DFT results

Interstitial H (3.6 Å into the electrode from the electrode's outer plane; nearest its centre are H at 0.0 Å, N at 1.0 Å and Ti at 1.9 Å) in a stack of TiN(001)/a-Al2O3/TiN(001) stack was studied in PBEsol on r2SCAN geometries (remark: atoms' shifts narrowly missed their lab check; one small model of the interface; the stack has a lower, rebuilt form), where its defect-induced initial-state ΔEB(Ti 2p) for one atom at a distance of 2.8 Å from the defect center equals 0.02 eV, its defect-induced Ti 2p XPS binding energy shift in the initial-state approximation, averaged over 2 atoms located 2.9 Å from the center of the defect equals 0.01 eV, its defect-induced initial-state ΔEB(N 1s) for one atom at a distance of 3.1 Å from the defect center equals 0.03 eV and its defect-induced N 1s XPS binding energy shift in the initial-state approximation, averaged over 4 atoms located 3.2 Å from the center of the defect equals 0.05 eV.
The reaction Si-CH3 + CH3OH → Si-OCH3 + CH4 of one molecule with one Si-CH3 bond in hydrogenated amorphous silicon carbide (SiC:H) with 42% H (modelled as Si40C44H60) (at one 1.88 Å bond picked as typical, with the attacked Si bonded to 4 C, and the leaving C to 3 H and 1 Si at angles of 106°, 108° and 120° to the bond) was studied in r2SCAN+rVV10 (remark: not checked against measurements; the glass is a bond-switching model), where its reactant complex energy with respect to the isolated molecule and the empty glass equals 0.34 eV.
Within LAK on r2SCAN geometries, an H atom (of a hydroxyl; nearest O at 0.982 and 1.80 Å; its O has Ga at 1.91 Å (which has 4 O), In at 2.25 Å (5 O), Zn at 2.45 Å (5 O)) at interstitial H (charge +1; as a hydroxyl; nearest metals Ga at 2.5 Å, In at 2.7 Å, In at 2.9 Å, Zn at 3.1 Å and Ga at 3.1 Å) in amorphous InGaZnO_x (In/Ga/Zn molar ratio 2/3/1) (remark: such values missed their lab check, which had only other elements; a learned potential made the glass) is found to have a ²H QCC (C_Q) of 0.236 MHz and an electric field gradient asymmetry parameter of 0.07.
Ru on W's site beside an adatom of H in free-standing monolayer 2H-WSe2 was studied in HSE06 (remark: the same atoms are lower as another defect; not checked against measurements), where its complex binding energy (energy cost of separating the pair) for neutral defects equals 1.38 eV.